We ran ωB97M-V//r2SCAN+rVV10 on dicobalt hexacarbonyl tert-butylacetylene adsorbed on α-cristobalite SiO2(101) with 2.4 OSiMe3 and 2.4 OH per nm² (coverage 0.61 per nm², intact) (remark: not checked against measurements; one of several forms of this termination) and found that its electronic adsorption energy ΔE_ads, exothermic negative is -0.75 eV. When SiH4 on β-Si3N4(0001) (6.0 Si-H/nm², 6.0 NH/nm²) (coverage 0.67 per nm², intact) is calculated with CCSD(T)-corrected RPA+rSE//r2SCAN+rVV10 (remark: not checked against measurements), the electronic adsorption energy ΔE_ads, exothermic negative is -0.20 eV. We ran r2SCAN+rVV10 on GaEt3 adsorbed on bare Ge(100), with buckled dimers (p(2×2)) (coverage 0.78 per nm², intact) (remark: this method missed its lab check; at best metastable, as a reacted form is lower in r2SCAN+rVV10) and found that its electronic adsorption energy ΔE_ads, exothermic negative is -1.25 eV. We ran r2SCAN+rVV10//rev-vdW-DF2 on CO2 adsorbed on Mo/N-terminated β-Mo2N(001) (remark: the same calculation in rev-vdW-DF2 missed its lab check) and found that its adsorbate binding energy (negative = attractive) is -2.20 eV and its formation energy E_f with respect to gaseous H2O, CH4 and H2 is 0.13 eV. When SiH4 adsorbed on AlN(0001), with OH on three in four of the top Al atoms and H2O on the rest (coverage 1.00 per nm², intact) is calculated with ωB97M-V//r2SCAN+rVV10 (remark: not checked against measurements; the slab has an unscreened polarization field; the surface is metastable, as it has a lower form), the electronic adsorption energy ΔE_ads, exothermic negative is -0.24 eV. We ran r2SCAN+rVV10 on atomic N on the H-terminated Si(110) surface, with every outermost Si atom capped by one H (coverage 0.80 per nm²) (remark: not checked against measurements; at best metastable, as a reacted form is lower in r2SCAN+rVV10; a bond of the surface opens) and found that its electronic adsorption energy ΔE_ads, exothermic negative is -4.01 eV and its adsorption energy with respect to 1/2 N2(g) is 0.78 eV. We ran optB88-vdW//rev-vdW-DF2 on CH2CHCHCH2* on Ru(10-11) (remark: the same calculation in rev-vdW-DF2 missed its lab check) and found that its adsorbate binding energy (negative = attractive) is -2.52 eV and its formation energy ΔEf with respect to gaseous CH4 and H2 is 2.18 eV. When Hf(NMe2)4 adsorbed on a free monolayer of WSe2 (coverage 0.66 per nm², intact) is calculated with ωB97M-V//r2SCAN+rVV10 (remark: not checked against measurements), the electronic adsorption energy ΔE_ads, exothermic negative is -0.87 eV. We ran vdW-DF2 on 1,3-dimethylimidazol-2-ylidene adsorbed on bare W(110) (coverage 0.88 per nm², intact) (remark: the same calculation in r2SCAN+rVV10 missed its lab check) and found that its electronic adsorption energy ΔE_ads, exothermic negative is -2.02 eV. When octafluorocyclobutane adsorbed on bare β-Ga2O3(010) (coverage 0.73 per nm², intact) is calculated with rev-vdW-DF2//r2SCAN+rVV10 (remark: not checked against measurements; the surface is metastable, as it has a lower form), the electronic adsorption energy ΔE_ads, exothermic negative is -0.40 eV. When InMe3 adsorbed on fluorinated anatase TiO2(101), with 5.2 terminal F and 5.2 bridging F per nm² (coverage 0.86 per nm², intact) is calculated with rev-vdW-DF2//r2SCAN+rVV10 (remark: not checked against measurements; its spin isn't that in which it was relaxed; the gap nearly closes, so it's sensitive to the cell and method; at best metastable, as a reacted form is lower in r2SCAN+rVV10), the electronic adsorption energy ΔE_ads, exothermic negative is -0.60 eV. We ran RPBE//rev-vdW-DF2 on N2O* on Ir(111) (remark: the same calculation in rev-vdW-DF2 missed its lab check) and found that its adsorbate binding energy (negative = attractive) is 0.26 eV and its formation energy E_f with respect to gaseous NH3, H2O and H2 is 4.62 eV. When EtSH adsorbed on bare Cu2O(111) (coverage 0.81 per nm², intact) is calculated with ωB97M-V//r2SCAN+rVV10 (remark: not checked against measurements; distant slab atoms move, so it may depend on the cell's size; the surface is metastable, as it has a lower form), the electronic adsorption energy ΔE_ads, exothermic negative is -1.71 eV. When Me2NNH2 adsorbed on hydroxylated α-Al2O3(0001), with 15.3 bridging OH per nm² (coverage 0.73 per nm², intact) is calculated with HSE06-D3//r2SCAN+rVV10 (remark: not checked against measurements), the electronic adsorption energy ΔE_ads, exothermic negative is -0.89 eV. We ran rev-vdW-DF2 on MoH2(EtCp)2 adsorbed on Mo(110) (remark: this method missed its lab check) and found that its adsorbate binding energy (negative = attractive) is -4.77 eV and its E_f [reference phases: Mo(s), CH4(g), H2(g)] is 9.20 eV. When CO adsorbed on a bare In0.5Ga0.5As(110) slab (coverage 0.69 per nm², intact) is calculated with r2SCAN+rVV10 (remark: this method missed its lab check; the alloy is an ordered stand-in), the electronic adsorption energy ΔE_ads, exothermic negative is -0.45 eV.